With r2SCAN, we obtain for a Si dangling bond (backed by three O) with added OH near the interface of SiO2 on Si0.75Ge0.25(001) strained to Si (3.6 Å into the amorphous SiO2 from interface 2) (remark: one site in one model; the site was built around H, so may be tight; a lower structure may be missing; not checked against measurements) a passivation energy relative to molecular O2 and H2, E_F at Si0.75Ge0.25 mid-gap, negative when exothermic of -5.45 eV and a reaction energy for defect + H2O → passivated defect + 1/2 H2 (negative if exothermic), Fermi level at midgap of Si0.75Ge0.25 of -2.97 eV.
With r2SCAN, we obtain for a Ga dangling bond (backed by three N) with added OH near the interface of Si3N4 on the polar faces of GaN (0.6 Å into the GaN from interface 1, the Ga face, (0001), of GaN against Si3N4) (remark: one site in one model; the site was built around H, so may be tight; a lower structure may be missing; its depth differs with its charge; not checked against measurements) a passivation energy relative to molecular O2 and H2, E_F at GaN mid-gap, negative when exothermic of -3.32 eV and a reaction energy for defect + H2O → passivated defect + 1/2 H2 (negative if exothermic), Fermi level at midgap of GaN of -0.84 eV.